First-principles data

Compound; Space group; Functional; Onset of direct absorption at 1 per μm [eV]; Calculated onset above band gap [eV]; Onset of direct absorption at 10 per μm [eV]; Direct absorption at 589 nm [per μm]; Efficiency of an ideal solar cell 0.5 μm thick by direct absorption [%]
Ba3Mn2TiO9; P63/mmc; r2SCAN+U shifted to the HSE06 gap; 3.71; 0.16; 3.79; 0.00; 0.6